Simulation summary

crystal  system  method  remark  result
P21/c-phase HfO₂ with 6.25% Ce on cation sites, the dopants filling adjacent cation planes in turn, with the plane normal along the polar phase's b axis  σ = 0, Hf₃₀Ce₂O₆₄ supercell  r2SCAN+rVV10  -  average Born effective charge of Ce 5.43 e; average Born effective charge of Hf 5.17 e; average Born effective charge of O -2.59 e
Pca2₁ HfO₂ with 37.5% Ce on the cation sites  σ = 0, single SQS configuration, Hf₂₀Ce₁₂O₆₄  r2SCAN+rVV10  the polar phase is strongly distorted  average Born effective charge of Ce 5.54 e; average Born effective charge of Hf 5.40 e; average Born effective charge of O -2.72 e
tetragonal P42/nmc ZrO₂ with Ce substituting 6.25% of the cations  epitaxially strained to the (001) plane of the polar phase at -2% biaxial strain, in its own lowest-energy orientation, single Zr₃₀Ce₂O₆₄ SQS  r2SCAN+rVV10  -  average Born effective charge of Ce 5.42 e; average Born effective charge of Zr 5.50 e; average Born effective charge of O -2.75 e
monoclinic (P21/c) ZrO2 with Ce on 12.5% of the cation sites  clamped to the polar phase's (001) plane at +2% biaxial strain, in its own lowest orientation, one quasi-random Zr28Ce4O64 cell  r2SCAN+rVV10  -  average Born effective charge of Ce 5.50 e; average Born effective charge of Zr 5.35 e; average Born effective charge of O -2.69 e
tetragonal P42/nmc HfO₂ with Ce substituting 25% of the cations  σ = 0, single SQS configuration, Hf₂₄Ce₈O₆₄  r2SCAN+rVV10  the tetragonal cell is distorted, and is tetragonal only on average; the cell is held, and may deform if free  average Born effective charge of Ce 5.43 e; average Born effective charge of Hf 5.37 e; average Born effective charge of O -2.69 e
polar orthorhombic (Pca21) HfO2 with Ce on 12.5% of the cation sites  (001) film at +2% biaxial strain, one quasi-random Hf28Ce4O64 cell  r2SCAN+rVV10  -  average Born effective charge of Ce 5.46 e; average Born effective charge of Hf 5.27 e; average Born effective charge of O -2.65 e
polar orthorhombic (Pca21) Hf0.5Zr0.5O2 with Ce on 6.25% of the cation sites  stress-free, one quasi-random Hf15Zr15Ce2O64 cell  r2SCAN+rVV10  -  average Born effective charge of Ce 5.50 e; average Born effective charge of Hf 5.28 e; average Born effective charge of Zr 5.36 e; average Born effective charge of O -2.67 e
tetragonal P42/nmc Hf₀.₂₅Zr₀.₇₅O₂ with Ce substituting 6.25% of the cations  σ = 0, single SQS configuration, Zr₂₃Hf₇Ce₂O₆₄  r2SCAN+rVV10  -  average Born effective charge of Ce 5.39 e; average Born effective charge of Zr 5.46 e; average Born effective charge of Hf 5.37 e; average Born effective charge of O -2.72 e